{"compound": "interstitial H in amorphous In-Ga-Sn oxide (In:Ga:Sn = 1:1:1)", "method": "DD-PBE0", "remark": "a learned potential made the glass; not checked against measurements; in r2SCAN it would probably ionise first at some sites; a larger cell would probably lower r2SCAN's barrier at some sites", "std. dev. over sites of the lowest single-hop barrier, H from metal to hydroxyl, charge -1 [eV]": 0.40}
{"compound": "O_i point defect near the interface of a-Al2O3 on a-SiO2", "system": "in amorphous Al2O3, 4.7 Å away from interface 1, relaxed coordination 2 × Al + 1 × O in charge state +1 and 3 × Al in charge state -2", "method": "HISS", "remark": "one site in one model; includes a wider rearrangement of the stack; the defect moves or rebonds away from this site; not converged with the cell's size; its depth differs with its charge; the same calculation in HSE06 missed its lab check", "0/-2 trap level above the valence band edge of amorphous Al2O3 [eV]": 2.51}
{"compound": "reaction HfCp2NCl* → HfCp2N* + Cl* on Hf/N-terminated HfN(100)", "method": "r2SCAN+rVV10//rev-vdW-DF2", "remark": "the same calculation in rev-vdW-DF2 missed its lab check", "forward barrier Ea,fwd, referenced to the adsorbed reactant [eV]": 0.92}
{"compound": "first intermediate in the aqueous cleavage of the Ge-Ge bond of Ge(GeH3)(OH)2-GeH3 (a cluster model of germanium) by HF2⁻", "system": "3 further explicit waters, etchant at 1 mol/L, associative path; at this point: adduct", "method": "ωB97M-V/SMD//B3LYP-D4", "WBI(Ge–Ge_leaving)": 0.93, "central Ge atomic charge (IAO) [e]": 0.94, "partial charge on the leaving germanium from intrinsic atomic orbital analysis [e]": 0.25, "Ge-F Wiberg bond order (new bond)": 0.28}
{"compound": "dissociation of adsorbed AlH2(CH3) into AlH(CH3)* and H* on Al-terminated Ni2Al3(10-11)", "method": "rev-vdW-DF2", "TS Al···H distance (bond cleavage) [Å]": 3.10, "abs(ν_imag) at the TS, rigid slab [1/cm]": 356, "net QTAIM charge on the adsorbate in the transition state [e]": -1.16, "zero-point vibrational energy correction to the forward reaction barrier [eV]": -0.05}
{"compound": "hydroxylated anatase TiO2(001) slab with 4.7 terminally bound OH per nm² of surface", "system": "O atom (in C12H21O2Ti; bonded to C and Ti; accepting an H bond from O; one of 2 alike) of the adsorbed product of the step O-H* + Ti(C5Me5)(OMe)3 → O-Ti(C5Me5)(OMe)2* + MeOH, at a coverage of 0.78/nm²", "method": "PBEsol ΔSCF on r2SCAN+rVV10 geometries", "remark": "its lab check passed, but had no case like this; the real surface's full reconstruction is left out; the product may have lower forms", "O 1s binding energy (referenced to the vacuum level of the adsorbate-free surface, calibrated to one measured line) [eV]": 536.51, "O 1s relative binding energy (substrate line set to zero) [eV]": 0.83}
{"compound": "substrate-free ZrO2 film 6 cation layers thick, cut parallel to the (101) plane of the tetragonal P42/nmc crystal", "system": "indexed on a 3.6 × 3.6 × 5.2 Å cell, bare, doped with 1 Y for Zr and 1 interstitial H per 45 Å² cell, dopants in the middle layers", "method": "r2SCAN+rVV10", "remark": "not checked against measurements; the doped film is only metastable", "layer-resolved mean bond-vector change on doping, cation layer 1 from either surface, face-averaged [Å]": 0.15, "layer-resolved mean bond-vector change on doping, cation layer 2 from either surface, face-averaged [Å]": 0.13, "layer-resolved mean bond-vector change on doping, cation layer 3 from either surface, face-averaged [Å]": 0.20}
{"compound": "m-hafnium(IV) oxide", "system": "S incorporated on the O sublattice, charge state +4, at the O site coordinated by 3 Hf at 2.04–2.14 Å", "method": "r²SCAN", "remark": "metastable, as the same atoms form a lower defect", "Bader effective charge of an individual O atom at a distance of 2.1 Å from the defect center [e]": -1.24, "Bader effective charge of an individual Hf atom at a distance of 2.2 Å from the defect center [e]": 2.54, "Bader effective charge of an individual O atom at a distance of 2.3 Å from the defect center [e]": -1.24, "Bader effective charge of an individual O atom at a distance of 2.5 Å from the defect center [e]": -1.36, "Bader effective charge of an individual O atom at a distance of 2.6 Å from the defect center [e]": -1.26, "Bader effective charge of an individual Hf atom at a distance of 2.6 Å from the defect center [e]": 2.63}
{"compound": "indium gallium oxide (amorphous, 1 In per 1 Ga)", "system": "In atom (bonded to 5 O; 3.03 Å from the defect) at an O vacancy holding one H (charge +1; as H on metal; the missing O was bonded to 3 In and 1 Ga; nearest metals In at 2.5 Å, In at 2.5 Å, In at 2.7 Å, Ga at 2.7 Å and In at 3.0 Å)", "method": "LAK on r2SCAN geometries", "remark": "such values missed their lab check, which had only other elements; a learned potential made the glass; includes a lasting rearrangement of the glass", "¹¹⁵In quadrupolar coupling constant C_Q [MHz]": -123}
{"compound": "Al diffusion along the coincidence interface of Rh(111) with O-terminated α-quartz SiO2(0001)", "system": "matched at 13:4 surface cells, rotated by 13.9°, SiO2 strained by -1.5% and -1.5%", "method": "GGA-PBEsol", "remark": "the same calculation in r2SCAN missed its lab check; an idealized interface; metastable, as the host can rebuild around the defect", "energy of the segregated solute minus that at its most stable site in bulk Rh [eV]": -2.47}
{"compound": "InGaZnO4 (amorphous, low density, 5.53 g/cm³)", "system": "Zn atom (neighbours O at 1.94 and 1.97 Å; H at 1.64 Å; nearest metal Zn at 2.45 Å; 1.45 Å from the defect) at an O vacancy holding one H (charge 0; as H on metal; the missing O was bonded to 1 In and 2 Zn; nearest metals Zn at 1.5 Å, Zn at 2.2 Å, In at 2.3 Å, Ga at 3.0 Å and Zn at 3.4 Å)", "method": "HSE06 on r2SCAN geometries", "remark": "not checked against measurements; a learned potential made the glass; it may ionize in a larger cell; the isotropic part lacks core polarization; this form is never the stable one in HSE06", "⁶⁷Zn Fermi contact coupling constant [MHz]": 160, "smallest-magnitude ⁶⁷Zn A-tensor principal component [MHz]": 146, "principal ⁶⁷Zn hyperfine coupling constant of intermediate magnitude [MHz]": 150, "largest-magnitude ⁶⁷Zn A-tensor principal component [MHz]": 183}
{"compound": "fluorinated bixbyite In2O3(111), with 3.4 F per nm²", "system": "reaction InI2* + F* + SiI4(g) → InI3* + SiFI3(g) at a top In atom (originally bonded to 3 O and 3 F), 1.78 nm² cell", "method": "HSE06-D3(BJ)//r2SCAN+rVV10", "remark": "not checked against measurements; a state may be metastable", "energy change on ligand uptake [eV]": -1.10}
{"compound": "gaseous Hf(OMe)4(py)", "system": "name: tetramethoxo(pyridine)hafnium", "method": "ωB97M-V//ωB97X-D3(BJ)", "change in cation energy upon geometry optimization from the neutral structure [eV]": -1.16}
{"compound": "N_O near the a-HfO2/a-SiO2 interface", "system": "1.3 Å into the amorphous HfO2 from interface 1, at a site bonded to 3 Hf, Fermi level at the VBM of amorphous HfO2, against N2 molecules and O2 molecules", "method": "HISS", "remark": "one site in one model; includes a wider rearrangement of the stack; an unsure charge correction; not checked against measurements", "defect formation energy in charge state +3 [eV]": -1.77}
{"compound": "periclase (magnesium monoxide)", "system": "Zr incorporated on the Mg sublattice, q = +1, S = 1/2, n_def = 1 × 10²⁰ cm⁻³, no scattering by free electrons or holes", "method": "HSE06 (partly with r2SCAN force constants) + T-matrix and Boltzmann transport", "remark": "the same calculation in r2SCAN missed its lab check on dopants that give free carriers; the defect's scattering is probably a little low; leaves out scattering by the defect's spin or reorientation", "200 K lattice thermal conductivity [W/m·K]": 57.8, "400 K lattice thermal conductivity [W/m·K]": 30.7, "600 K lattice thermal conductivity [W/m·K]": 20.5}
{"compound": "zinc-blende indium monoarsenide", "system": "W incorporated on the In sublattice, net charge: +1, unpaired electrons: 2, free-carrier scattering omitted", "method": "r2SCAN + T-matrix and Boltzmann transport", "remark": "this method missed its lab check on dopants that give free carriers; the defect's scattering is probably a little low; leaves out scattering by the defect's spin or reorientation; the host's gap nearly or wholly closes in this functional", "number density of defects degrading the 300 K lattice thermal conductivity by 10% [cm⁻³]": 2.8e+19, "number density of defects degrading the 300 K lattice thermal conductivity by 50% [cm⁻³]": 4.1e+20}
{"compound": "gas-phase reaction of the precursor Rh(C2H4)(acac) with the co-reactant GeH4, giving RhH(C2H4)(GeH3)(acac) by oxidative addition", "system": "acac: acetylacetonate", "method": "ωB97X-D3(BJ)", "Hirshfeld stockholder charge of the first reactant's rhodium atom [e]": 0.33, "r(Ge-H) for the reacting bond of reactant 2 [Å]": 1.53, "Mayer's bond order for the reacting germanium-hydrogen bond in the second-listed reactant": 0.96, "Hirshfeld charge of the germanium atom in the second reactant [e]": 0.24}
{"compound": "SiH(CH3)3* → Si(CH3)3* + H* on Ru(0001) precovered with 9.8 O/nm²", "system": "supercell area of 1.02 nm²", "method": "rev-vdW-DF2", "remark": "this method missed its lab check on clean surfaces' barriers", "forward barrier Ea,fwd, referenced to the adsorbed reactant [eV]": 0.27}
{"compound": "beta-Ga2O3", "space_group": "C2/m", "system": "Au on Ga's site, on the Ga site with 6 O neighbours at a mean 2.00 Å, net spin 0 μB at charge 0 and 1 μB at charge -1", "method": "HISS + one-dimensional multiphonon theory with HSE06 coupling", "remark": "such values missed their lab check badly, and real capture can be far faster", "direct nonradiative multiphonon electron capture cross section at T = 300 K, initial charge state 0 [cm²]": 1.2e-15}
{"compound": "wurtzite gallium mononitride", "space_group": "P63mc", "system": "N-site vacancy next to Sn incorporated on the Ga sublattice, energetically preferred configuration in each charge state", "method": "r²SCAN", "remark": "not checked against measurements", "(2+/1+) defect level above the top of the valence band [eV]": 1.88, "pressure coefficient of the energy separation from the VBM up to the (+2/+1) level [meV/GPa]": -13, "rate of change with pressure of EC − ET for the (+2/+1) level [meV/GPa]": 48}
{"compound": "an extra Ge atom in porous organosilicate glass (SiCOH) with two methyl groups to three Si", "system": "charge 0, mean over cells", "method": "r²SCAN", "remark": "the glass is a bond-switching model", "Bader charge of Ge at the start of migration [e]": 1.25, "total magnetic moment in the initial state of migration [μ_B]": 0.0, "distance between Ge and the closest neighboring atom in the initial configuration for migration [Å]": 1.55, "host strain energy at the start of the migration path [eV]": 8.04}
{"compound": "hydroxylated α-Al2O3(0001), with 15.3 bridging OH per nm²", "system": "Al atom (in C2H5Al; bonded to 2 C, and to 2 O of the surface) of the adsorbed product of the step O-AlMe2* + O → O-AlMe(CH2)* + OH (earlier: AlMe3 monomer binds at O-H and loses Me as CH4), coverage 0.73 per nm²", "method": "r2SCAN ΔSCF on r2SCAN+rVV10 geometries", "remark": "its lab check passed, but had no case like this; the product may have lower forms", "Al 2p3/2 relative binding energy (substrate line set to zero) [eV]": -0.26, "Al 2p3/2 initial-state shift vs. the substrate line [eV]": -0.46, "final-state contribution to the Al 2p3/2 core-level shift relative to the substrate peak [eV]": 0.20}
{"compound": "interstitial nitrogen in the Σ5 (310)[001] symmetrical tilt grain boundary of face-centred cubic Cu", "system": "N at one atom per 0.20 nm² of GB, loading along the GB normal at 0 K, no Poisson relaxation, 40-site bicrystal cell, narrowest dimension 3.6 Å, GB separation 12 Å, strain from clean bicrystal length L0, σ > 0 in tension", "method": "r²SCAN", "normal component of stress at 15.75% extension [GPa]": 12.0}
{"compound": "the reaction HCOOH* → HCOO* + H* on Ir(211) precovered with 1.6 (MeCp) per nm²", "system": "1.82 nm² cell", "method": "harmonic transition-state theory on RPBE//rev-vdW-DF2", "remark": "any barrier to entering the layer is left out", "log10(sr) at 300 °C, with sr the reactive sticking coefficient without blocking by the layer": -1.4}
{"compound": "aqueous [In(C6H4O2)3]³⁻", "system": "distorted octahedral, singlet, ligand bound by 6 phenolic O; ligand, in any protonation state: catecholate", "method": "ωB97M-V/SMD//B3LYP-D4 with no outer waters", "IAO-derived charge on the indium atom [e]": 1.44, "mean intrinsic atomic orbital charge per catecholate ligand [e]": -1.48}
{"compound": "Pca2₁ Hf0.5Zr0.5O2 with 6.25% Sn on the cation sites", "system": "(001)-oriented film at 0% epitaxial strain, biaxial, one Hf15Zr15Sn2O64 special quasirandom structure, uniform switching through the Pbcm phase, oxygen ions passing through the cation planes", "method": "DFT-LDA", "remark": "the same calculation in r2SCAN+rVV10 missed its lab check; real films switch at far lower fields", "forward-switching intrinsic Ec, from the steepest gradient of the energy–polarization path [MV/cm]": 16.0, "intrinsic coercive field for backward switching, from the steepest slope of the energy path [MV/cm]": 16.0}
{"compound": "clean (10-10) surface of wurtzite ZnO", "system": "N atom (in C2H6N; bonded to 2 C, and to 2 Zn of the surface) of the adsorbed product of the step SiH(NMe2)3 → SiH(NMe2)2* + NMe2*, at a coverage of 0.75/nm²", "method": "r2SCAN on r2SCAN+rVV10 geometries", "remark": "the product may have lower forms", "ground-state QTAIM charge of N [e]": -1.21, "Bader charge of N with the core hole (hole charge included) [e]": -1.18, "extra electrons in the adsorbate's Bader volumes with the core hole relative to the ground state (overestimate of charge transfer)": 0.37}
{"compound": "amorphous oxide with a metal composition of In:Ga:Zn = 3:1:2", "system": "metal atom (of those within 4 Å) whose 1s level changes most at an O vacancy (charge +2)", "method": "HSE06 on r2SCAN geometries", "remark": "such values missed their lab check; a learned potential made the glass; some sites include a lasting rearrangement of the glass", "mean absolute ⁶⁷Zn quadrupolar coupling constant C_Q over 12 sites where that atom is Zn [MHz]": 34.7, "unsigned ⁶⁷Zn QCC (C_Q), min. over 12 Zn sites [MHz]": 14.3, "12-site maximum of the magnitude of C_Q = eQV_zz/h for Zn-67 where the atom in question is Zn [MHz]": 55.0, "1σ width of the distribution of zinc-67 quadrupolar coupling (C_Q) magnitudes over 12 Zn sites [MHz]": 15.1, "⟨abs(C_Q)⟩ of ⁶⁷Zn over 6 sites bonded to 4 O [MHz]": 25.9}
{"compound": "amorphous oxide with a metal composition of In:Ga:Zn = 10:1:1", "system": "O atom (bonded to 3 In; 3.89 Å from the defect) at interstitial H (charge -1; as a hydroxyl; nearest metals In at 2.5 Å, In at 2.7 Å, In at 2.8 Å, Ga at 2.8 Å and Ga at 2.9 Å)", "method": "HSE06 on r2SCAN geometries", "remark": "such values missed their lab check; a learned potential made the glass; it may ionize in a larger cell; metals trap two of the electrons, and in HSE06 such forms are almost never as stable as charge +1", "¹⁷O quadrupole coupling constant (C_Q) [MHz]": 4.30}
{"compound": "β-Si3N4(0001) with 6.0 NH2 and 6.0 NH per nm²", "system": "etch step (*N)2SiF2 + HF(g) + HF(g) → (*N)SiF3 + *NH + HF(g) (HF breaking the Si-N back bond, with a second HF as the proton's relay; once the site has reacted with 1 HF; the site also has a dative bond to *NH2), 1.50 nm² cell", "method": "rev-vdW-DF2//r2SCAN+rVV10", "remark": "not checked against measurements; other bonds change too", "reaction energy from the separated reactants to the separated products, at the best site found [eV]": -1.46}
{"compound": "GeSe2 (amorphous)", "system": "reaction Ge-Se + NH3 → Ge-NH2 + H-Se of one molecule with one Ge-Se bond, attack at the Ge of one GeSe4 unit, 2.38 Å bond taken as typical, leaving Se shared by 2 Ge with a bridging angle of 80°", "method": "r2SCAN+rVV10", "remark": "this method missed its lab check on reaction energies; a learned potential made the glass", "energy of reaction from the separated gas molecule and glass, negative when energetically favored [eV]": 0.80}
{"compound": "ruthenium monoaluminide", "space_group": "Pm-3m", "system": "Al lattice sites left vacant at random, 24% of Al sites or 11.8 defects per 100 total sites, initial magnetic moments parallel", "method": "LDA on PBEsol geometries", "remark": "relaxed without spin", "DOS at EF [states/(eV atom)]": 0.87}